Simulation summary

| compound | system | theory | remark | shortest O–Hf bond length [Å] | longest O–Hf bond length [Å] | O(surface)-Mo(adsorbate) bond distance [Å] |
|---|---|---|---|---|---|---|
| fluorinated monoclinic HfO2(001) surface with 7.6 bridging F atoms per nm² | surface O atom (bonded to 2 Hf, and to Mo of the adsorbate; 0.1 Å above the adsorbate-free surface's top heavy atom) beside reacted MoF6 (split into F5Mo (on Hf and O) and F (on Hf)), surface coverage 0.95 nm⁻² | r2SCAN+rVV10 | one of several forms of this termination; the surface is metastable, as it has a lower form; other products may be lower | 2.23 | 2.34 | 1.82 |